First-principles data

Formula  Space group  Theory  Result
TiNbSnC  P-6m2  GGA-PBEsol  elastic constant C33 283.8 GPa; elastic constant C44 108.2 GPa; Poisson's ratio (Hill average) 0.275; longitudinal speed of sound in a polycrystal 6.128 km/s; transverse speed of sound in a polycrystal 3.415 km/s; elastic Debye temperature 459.7 K
BaMgAu$_{2}$Sn  #119  HSE  elastic constant C33 70.30 GPa; elastic constant C44 27.45 GPa; Poisson's ratio (Hill average) 0.342; longitudinal speed of sound in a polycrystal 3.124 km/s; transverse speed of sound in a polycrystal 1.530 km/s; elastic Debye temperature 173.3 K
Sr2AgO2Cl  R-3m  GGA-PBEsol  elastic constant C33 86.70 GPa; elastic constant C44 15.01 GPa; Poisson's ratio (Hill average) 0.349; longitudinal speed of sound in a polycrystal 4.221 km/s; transverse speed of sound in a polycrystal 2.033 km/s; elastic Debye temperature 243.9 K
KSbTe2  R-3m  GGA-PBEsol  elastic constant C33 45.16 GPa; elastic constant C44 19.20 GPa; Poisson's ratio (Hill average) 0.262; longitudinal speed of sound in a polycrystal 3.198 km/s; transverse speed of sound in a polycrystal 1.816 km/s; elastic Debye temperature 184.5 K
MgLu2GeO6  R3  GGA-PBEsol  elastic constant C33 159.2 GPa; elastic constant C44 78.36 GPa; Poisson's ratio (Hill average) 0.259; longitudinal speed of sound in a polycrystal 5.427 km/s; transverse speed of sound in a polycrystal 3.094 km/s; elastic Debye temperature 458.9 K
Y3Cd2Ag  P4/mmm  GGA-PBEsol  elastic constant C33 87.66 GPa; elastic constant C44 40.68 GPa; Drude plasma energy (mean over directions) 3.540 eV; Drude plasma energy (in the basal plane) 3.652 eV; Drude plasma energy (along c) 3.306 eV; resistivity times mean free path, ρλ (mean over directions) 15.03 10⁻¹⁶ Ω m²
W$_{4}$Cr  #87  HSE  elastic constant C33 562.0 GPa; elastic constant C44 149.3 GPa; Poisson's ratio (Hill average) 0.283; longitudinal speed of sound in a polycrystal 5.530 km/s; transverse speed of sound in a polycrystal 3.040 km/s; elastic Debye temperature 409.1 K
PbGeSi$_{8}$  #160  GGA-PBEsol  elastic constant C33 155.0 GPa; elastic constant C44 37.66 GPa; Poisson's ratio (Hill average) 0.273; longitudinal speed of sound in a polycrystal 5.938 km/s; transverse speed of sound in a polycrystal 3.316 km/s; elastic Debye temperature 393.4 K
ScNiZn$_{4}$  #187  GGA-PBEsol  elastic constant C33 227.2 GPa; elastic constant C44 58.95 GPa; Drude plasma energy (mean over directions) 4.177 eV; Drude plasma energy (in the basal plane) 3.699 eV; Drude plasma energy (along c) 4.997 eV; resistivity times mean free path, ρλ (mean over directions) 13.62 10⁻¹⁶ Ω m²
Sn$_{3}$GeS$_{6}$Se$_{2}$  #156  rVV10  elastic constant C33 33.81 GPa; elastic constant C44 9.23 GPa; Poisson's ratio (Hill average) 0.277
Sc$_{6}$RuP$_{2}$  #189  GGA-PBEsol  elastic constant C33 132.9 GPa; elastic constant C44 68.77 GPa; Poisson's ratio (Hill average) 0.301; longitudinal speed of sound in a polycrystal 6.012 km/s; transverse speed of sound in a polycrystal 3.208 km/s; elastic Debye temperature 402.8 K
Ta$_{2}$WMo$_{2}$  #107  GGA-PBEsol  elastic constant C33 441.5 GPa; elastic constant C44 90.74 GPa; Drude plasma energy (mean over directions) 7.142 eV; Drude plasma energy (in the basal plane) 7.422 eV; Drude plasma energy (along c) 6.547 eV; resistivity times mean free path, ρλ (mean over directions) 7.862 10⁻¹⁶ Ω m²
Cu4Si  I4/m  GGA-PBEsol  elastic constant C33 209.6 GPa; elastic constant C44 81.77 GPa; Poisson's ratio (Hill average) 0.351; longitudinal speed of sound in a polycrystal 5.443 km/s; transverse speed of sound in a polycrystal 2.604 km/s; elastic Debye temperature 386.7 K
SrCaNBr  #166  DFT-LDA  elastic constant C33 113.1 GPa; elastic constant C44 36.31 GPa; Poisson's ratio (Hill average) 0.247; longitudinal speed of sound in a polycrystal 5.104 km/s; transverse speed of sound in a polycrystal 2.957 km/s; elastic Debye temperature 354.3 K
Sc$_{3}$Ga$_{4}$Si$_{2}$  #189  GGA-PBEsol  elastic constant C33 148.8 GPa; elastic constant C44 59.74 GPa; Poisson's ratio (Hill average) 0.260; longitudinal speed of sound in a polycrystal 5.684 km/s; transverse speed of sound in a polycrystal 3.238 km/s; elastic Debye temperature 417.4 K
Ru2PtGa4  I4/mmm  HSE  elastic constant C33 287.8 GPa; elastic constant C44 88.99 GPa; Poisson's ratio (Hill average) 0.302; longitudinal speed of sound in a polycrystal 5.271 km/s; transverse speed of sound in a polycrystal 2.805 km/s; elastic Debye temperature 377.1 K